Computed values

According to HSE12, NaLiV2Se3S in #12 (remark: doubtful: it includes the strain energy of another functional's geometry) has a NaLiV2S4–NaLiV2Se4 mixing energy (P-3m1 endmembers as reference) of 9.019 meV per atom.